Simulation summary

SnMoSe4, sheet, +2.4% uniaxial strain in its plane, at right angles to a shortest lattice vector; RPBE; near-Fermi-level density of states (DOS, window half-width ≈ 0.2 eV) 0.327 states/eV per atom
R-phase bismuth iron oxide, at 10 GPa; GGA-PBE; electron effective mass m* 2.85 m_e
GeSi$_{3}$ [Imm2], (010) plane strained biaxially by +1.5%, remaining dimensions unchanged; PBE0@PBE; theoretical smallest direct gap 1.669 eV
SrCaZr2O6 [I-42m]; GGA-PBE; E$_{form}$ -3.27 eV per atom
CoPd [R$\bar{3}$m]; r²SCAN; near-Fermi-level density of states (DOS, window half-width ≈ 0.2 eV) 1.000 states/eV per atom; mean Fermi speed 3.878 10⁵ m/s; spin polarisation in the vicinity of the Fermi level -74.70 %; highest spin magnetic moment among all atomic sites 2.066 μ_B [experiment: CoPd (phase not stated): ordered moment = 2 μB (for Co, neutron diffraction)]
Ga$_{4}$AlP$_{5}$ [Imm2], -1.2% equibiaxial strain in (001); PET-OMat-S (machine-learned potential); V/N 20.6 Å³/atom
Cd$_{6}$S$_{2}$Se$_{3}$Te [P3m1]; GGA-PBEsol; E$_{form}$ -0.53 eV per atom
B1 lead monotelluride, -0.5% equibiaxial strain in (110); GW (G0W0 from PBE); theoretical smallest direct gap 1.139 eV [experiment: unstrained PbTe (rocksalt, Fm-3m): smallest direct gap = 0.32 eV (300 K, direct)]
In3Al2GaSe6, sheet, +0.75% uniaxial strain along a shortest lattice vector; GGA-PBE; strain-induced change in total energy 0.292 meV per atom; uniaxial stress (tension positive) 0.402 N/m
Ga$_{3}$PAs$_{2}$ [Pmm2], +3% equibiaxial strain in (100); PET-OMat-S (machine-learned potential); V/N 23.9 Å³/atom
MgZn$_{3}$O$_{4}$ [P3m1], +1.2% equibiaxial strain in (0001); GGA-PBEsol; lattice parameter along the a axis 3.290 Å; unit cell dimension c 20.46 Å; crystallographic density D$_{x}$ 4.925 g/cc; mean distance to the closest neighbouring atom 1.982 Å; shortest O–neighbor distance in the first coordination shell 1.973 Å; maximum distance from O to its first-shell neighbors 1.995 Å
VPtTe$_{4}$ [P2/m]; LDA (remark: doubtful: it includes the strain energy of another functional's geometry); E$_{form}$ -0.27 eV per atom